DFT results

Compound, System, Method, Remark, pre-reactive complex energy relative to the separated reactants (free molecule and empty glass) [eV]
amorphous Ta2O5, "reaction Ta-O + H2 → Ta-H + H-O of one molecule with one Ta-O bond, at one 1.92 Å bond picked for a low transition state, with the attacked Ta bonded to 5 O, and the leaving O to 2 Ta at an angle of 132° to the bond", r²SCAN+rVV10, not checked against measurements; a learned potential made the glass; the search is unsure in glasses with a metal, 0.13
non-crystalline As2Se3, "reaction As-Se + H2O → As-OH + H-Se of one molecule with one As-Se bond, for cleavage of one 2.52 Å bond selected for a low transition-state energy, where the attacked As has 3 Se neighbors and the departing Se has 2 As neighbors, with an As–Se–As angle of 87°", rev-vdW-DF2 on r²SCAN+rVV10 geometries, not checked against measurements; a learned potential made the glass; includes a lasting rearrangement of the glass, -0.16
amorphous hydrogenated silicon carbonitride (a-SiCN:H) containing 39 at.% hydrogen (Si36N22C28H54 model), "reaction Si-C + H2S → Si-SH + H-C of one molecule with one Si-C bond, at one 1.89 Å bond picked for a low transition state and for a low product, with the attacked Si bonded to 1 H, 1 N and 2 C, and the leaving C to 1 H and 3 Si at angles of 90°, 110° and 146° to the bond", r²SCAN+rVV10, not checked against measurements; the glass is a bond-switching model, -0.46
FSG (SiOF) with 7 at.% F (modeled as Si36F8O68), "reaction Si-F + H2 → Si-H + HF of one molecule with one Si-F bond, for one representative 1.58 Å bond, attacked Si with Si–F 1.58 Å and Si–O 1.61, 1.61 and 1.61 Å, leaving F bonded to 1 Si", rev-vdW-DF2 on r²SCAN+rVV10 geometries, not checked against measurements; the glass is a bond-switching model, -0.12
non-crystalline Si2N2O, "reaction Si-N + HF → Si-F + H-N of one molecule with one Si-N bond, for one typical Si–N bond of length 1.75 Å, Si bound to 1 O and 3 N, departing N bound to 3 Si, Si–N–Si angles of 87° and 134° to this bond", r²SCAN on r²SCAN+rVV10 geometries, not checked against measurements; a learned potential made the glass, -0.42
hydrogenated amorphous silicon nitride (SiN:H) with 20% H (modelled as Si44N62H26), "reaction Si-N + HF → Si-F + H-N of one molecule with one Si-N bond, at one 1.78 Å bond picked for a low transition state, with the attacked Si bonded to 4 N, and the leaving N to 1 H and 2 Si at angles of 112° and 133° to the bond", PBE0-D3(BJ) on r²SCAN+rVV10 geometries, not checked against measurements; the glass is a bond-switching model, -0.53
amorphous In2O3, "reaction In-O + H2O → In-OH + H-O of one molecule with one In-O bond, at one 2.23 Å bond picked as typical, with the attacked In bonded to 6 O, and the leaving O to 4 In at angles of 101°, 103° and 114° to the bond", r²SCAN on r²SCAN+rVV10 geometries, not checked against measurements; a learned potential made the glass; other bonds change too; the search is unsure in glasses with a metal; includes a lasting rearrangement of the glass, 0.18
"OH-containing amorphous SiO2 (OH/Si molar ratio 1/6, cell composition Si36O75H6)", "reaction Si-OH + NH3 → Si-NH2 + H2O of one molecule with one Si-OH bond, at one 1.61 Å bond selected for a low transition-state energy, attacked Si coordinated by 4 O, leaving O by 1 H and 1 Si, Si–O–H angle 131°", PBE0-D3(BJ) on r²SCAN+rVV10 geometries, not checked against measurements; the glass is a bond-switching model, -0.27